Formula; Case; Method; Remark; Result
W at the coincidence interface of Ir(111) with Ta-terminated WC-type TaN(0001); one solute atom per 1.02 nm², matched at 16:13 surface cells, rotated by 13.9°, TaN strained by 2.7% and 2.7%; r²SCAN; "not checked against measurements; an idealized interface, with no sites tried inside the TaN; the host has moments that may be an artifact; the conductor would break within itself first"; solute free-surface segregation energy, TaN fracture surface vs bulk Ir substitutional site (negative if favourable) 2.72 eV
Ge at the coincidence interface of Ir(111) with Ti-terminated TiN(111); one solute atom per 1.02 nm², matched at 16:13 surface cells, rotated by 13.9°, TiN strained by 0.8% and 0.8%; r²SCAN; "not checked against measurements; an idealized interface, with no sites tried inside the TiN; the conductor would break within itself first"; free-surface segregation energy of a solute from a substitutional site in bulk Ir to the Ir fracture surface (negative if bound) -1.84 eV